{"compound": "CH* + O* → OH* + C* on the Ru(10-15) surface", "method": "RPBE//rev-vdW-DF2", "energy barrier measured from the isolated adsorbed reactants [eV]": 1.25}
{"compound": "the reaction CH2CHCH* + O* → CHCHCH* + OH* on Rh(211)", "method": "optB88-vdW//rev-vdW-DF2", "remark": "the same calculation in rev-vdW-DF2 missed its lab check", "energy barrier measured from the isolated adsorbed reactants [eV]": 1.22}
{"compound": "elementary step MoF5(ads) + Si(ads) → MoF4(ads) + SiF(ads) on tetragonal MoSi2(112) with Si termination", "method": "r2SCAN+rVV10//rev-vdW-DF2", "remark": "the same calculation in rev-vdW-DF2 missed its lab check; further bonds break past the saddle", "energy barrier measured from the isolated adsorbed reactants [eV]": 0.97}
{"compound": "the reaction MoO2F2* + AlH3* → AlH3F* + MoO2F* on Mo(110)", "method": "RPBE//rev-vdW-DF2", "remark": "a much lower path may exist; DFT didn't follow the whole path; a reactant or product has no intact minimum", "energy barrier measured from the isolated adsorbed reactants [eV]": 1.51}
{"compound": "reaction Ta(N(CH3)2)4N* + H* → Ta(N(CH3)2)3N* + HN(CH3)2* on N-terminated ε-TaN(10-11)", "method": "RPBE//rev-vdW-DF2", "energy barrier measured from the isolated adsorbed reactants [eV]": 2.20}
{"compound": "conversion of adsorbed Ir(CH2CHCH2)(CO)3 and adsorbed hydrogen into adsorbed Ir(CO)3 and adsorbed CH3CHCH2 on Ir(111)", "method": "r2SCAN+rVV10//rev-vdW-DF2", "remark": "the same calculation in rev-vdW-DF2 missed its lab check; a bond is so stretched that an adsorbate may be little more than its pieces; a ligand is bound by another atom than usual; the saddle is only one stage's, and another may be higher; a lower path, on which other bonds change too, may exist; the barrier may be far too high, as the path may not begin at the reactant's lowest pose; DFT didn't follow the whole path", "energy barrier measured from the isolated adsorbed reactants [eV]": 2.02}
{"compound": "surface reaction Cu(CH3)(ads) + H(ads) → Cu(ads) + CH4(ads) on Cu(111)", "method": "RPBE//rev-vdW-DF2", "remark": "the saddle is only one stage's, and another may be higher; DFT didn't follow the whole path", "energy barrier measured from the isolated adsorbed reactants [eV]": 0.78}
{"compound": "reaction NH2* + NH* → NH3* + N* on Mo/N-terminated β-Mo2N(001)", "method": "r2SCAN+rVV10//rev-vdW-DF2", "remark": "the same calculation in rev-vdW-DF2 missed its lab check", "energy barrier measured from the isolated adsorbed reactants [eV]": 1.01}
{"compound": "the reaction Ti(CH3CH(CH2)CH3)Cl3* + H* → TiCl3* + CH3CH(CH3)CH3* on Al-terminated γ-TiAl(110)", "method": "RPBE//rev-vdW-DF2", "remark": "a much lower path may exist", "energy barrier measured from the isolated adsorbed reactants [eV]": 1.01}
{"compound": "elementary step SiH4(ads) + Br(ads) → SiH3(ads) + HBr(ads) on C54-TiSi2(111) with Si termination", "method": "rev-vdW-DF2", "remark": "this method missed its lab check; a pose with a barely broken bond is lower", "energy barrier measured from the isolated adsorbed reactants [eV]": 0.93}
{"compound": "the reaction WCl5* + Si* → WCl4* + SiCl* on W(110)", "method": "r2SCAN+rVV10//rev-vdW-DF2", "remark": "the same calculation in rev-vdW-DF2 missed its lab check; a lower minimum lies just before the saddle; only an estimate, as no saddle converged", "energy barrier measured from the isolated adsorbed reactants [eV]": 0.89}
{"compound": "the reaction WCl6* + H* → WCl5* + HCl* on Si-terminated tetragonal WSi2(112)", "method": "r2SCAN+rVV10//rev-vdW-DF2", "remark": "the same calculation in rev-vdW-DF2 missed its lab check; only an estimate, as no saddle converged", "energy barrier measured from the isolated adsorbed reactants [eV]": 1.33}